Simulation summary

1. amorphous InGaZnO₄ cooled from the melt at 3 K/ps, O atom (bonded to 1 In and 2 Ga; 3.21 Å from the defect) at interstitial H (charge -1; as H on metal; nearest metals In at 1.9 Å, Zn at 1.9 Å, Zn at 2.5 Å, In at 3.2 Å and In at 3.3 Å): r²SCAN (remark: such values missed their lab check; a learned potential made the glass; usually not the lowest form at this charge; includes a lasting rearrangement of the glass) oxygen-17 quadrupolar coupling C_Q 2.16 MHz, quadrupole asymmetry parameter η 0.10